Calculated properties

| Crystal | Symmetry | System | measured | Theory | Remark | Result |
|---|---|---|---|---|---|---|
| TiNb | Pnma | - | - | r2SCAN+D4 | - | ΔEf 0.05 eV/atom |
| WSi2As2P2 | R3m | - | - | rev-vdW-DF2 | - | V/N 20.0 A^3/atom |
| WO | Cccm | - | - | r2SCAN+U | - | compression modulus 148 GPa |
| anatase-type SnO2 (101) surface | - | - | SnO2 (P42/mnm): ionisation energy 8.6 eV | r²SCAN | - | VBM depth below vacuum 7.77 eV |
| Ag2Au2SiSe4 | C2 | - | - | r2SCAN+rVV10 | - | G 16 GPa; Young's modulus 41 GPa |
| Ca2Mg(CO3)3 | Cc | - | - | r²SCAN | - | V/N 11.5 A^3/atom |
| NaLa3Al6Th4Si6O10 | R3m | - | - | r²SCAN | - | calculated Eg 0.00 eV |
| CaLaAgSeS2 | Pnma | - | - | r²SCAN | - | V/N 23.9 A^3/atom |
| PbBi6O12 | P1 | - | - | r²SCAN | - | D_calc 9.39 g/cm^3; signed distance to the hull of all other phases (positive above) 41 meV/atom; cohesive energy Ec 3.81 eV/atom |
| AlMoO3 | P63/mmc | temperature: 300, grain: 20 | - | Boltzmann equation in PET-OMat, on a structure that the potential relaxed and DFT didn't | without scattering by spins | isotropic average of the lattice thermal conductivity κl at 300 K from MLP-based BTE calculations 55.49 W/mK; BTE-calculated κ_latt in the direction of easiest heat flow at 300 K (ML interatomic potential) 63.86 W/mK; smallest eigenvalue of κ_lat (ML potential, phonon BTE, T = 300 K) 38.76 W/mK; ratio of maximum to minimum directional lattice thermal conductivity at 300 K from the Boltzmann transport equation with a machine learning interatomic potential 1.65; direction-averaged LTC in the isotopically pure limit at 300 K (MLP-based phonon BTE) 59.42 W/mK; κL along a at 300 K (MLIP, BTE) 63.86 W/mK |
| Sn2SbO6 | P4_2/mnm | - | - | r2SCAN+rVV10, for the best-conducting or the mean polarisation | - | lowest plasmon excitation energy (polarization-averaged or polarized along the best-conducting direction) 1.31 eV |
| RhSnSbO6 (100) surface | Cmmm | - | - | r²SCAN | - | surface energy per unit area 1.15 J/m^2 |
| Hg5S4O14 | P-1 | - | - | HSE | - | calculated smallest direct band-gap energy Eg,dir 1.52 eV; calculated band gap with SOC 1.50 eV |
| wolframite-type MgMoO4 | - | - | MgMoO4 (C2/m): static permittivity 7.07 (ceramic, at microwave frequency) | HSE | - | static dielectric constant ε0 14.8 |
| Li2Zr2N3 | R-3m | - | - | r²SCAN | - | G 135 GPa; Young's modulus 319 GPa |
| GeSb4Se4 | P-3m1 | - | - | Meep, on r2SCAN+D4 | - | WGP ER (λ = 248 nm) 19.2 dB; WGP transmission T (λ = 248 nm) 48 % |